DFT results

wurtzite AlN in P63mc, Os on Al's site, charge -2, spin 3/2, about C3v symmetry, nucleus: Al with 4 N at 1.83 to 1.92 Å, 3.09 Å from the atom with the most spin, mean of 6 alike / PBEsol on HSE06 geometries (remark: the isotropic part lacks core polarization) / isotropic ²⁷Al hyperfine coupling a -0.59 MHz / axial ²⁷Al hyperfine coupling b (A∥ = a + 2b) 0.68 MHz
α-Al2O3 in R-3c, C on O's site next to Si on Al's site, charge 0, spin 1/2, about C1 symmetry, nucleus: Al with 5 O at 1.86 to 2.04 Å and 1 C at 2.00 Å, 2.0 Å from the atom with the most spin / HSE06 (remark: the isotropic part lacks core polarization) / isotropic ²⁷Al hyperfine coupling a 32.8 MHz / axial ²⁷Al hyperfine coupling b (A∥ = a + 2b) 5.08 MHz